Calculated properties

DFT (r2SCAN) gives Hf₂B₂N (space group R-3m, no. 166) (species: N2) an average energy required to remove all N₂ of 7.67 eV per molecule and a relative mass loss Δm/m0 on full N₂ removal of 3.6 %.